V2O3(SeO4)2 in C2/c; r²SCAN+rVV10; net moment 0.00 μB/atom